First-principles data

Within r2SCAN, a molybdenum substitutional on aluminum in zincblende aluminium antimonide (+1 charge state with 2 unpaired e⁻) is found to have a distance of the molybdenum atom from its nominal lattice position of 0.03 angstrom.